Computed values

C12H12Cu2N2O10 (space group P-1, triclinic) by HSE06 => calculated least direct gap 2.54 eV
KPt(PO4)2 (space group P-3) by r2SCAN => formation energy -1.78 eV per atom
Fe2F5·2H2O (space group C2/c, monoclinic) by r2SCAN+U => Curie Weiss temperature -255 K; vs observed: Fe2F5(H2O)2 (Imma): Curie-Weiss temperature -179 K (Curie-Weiss fit 200-250 K)
La12SnSi6 (space group Im-3, cubic) by r2SCAN => mean Bader basin volume (La) 29.4 Å³, mean Bader basin volume (Sn) 49.8 Å³, mean Bader basin volume (Si) 28.8 Å³